Computed values

RPBE gives Heusler TiFe2Sn (Fm-3m) (remark: doubtful: so small a gap may close between the k-points) a theoretical band gap of 0.0 eV.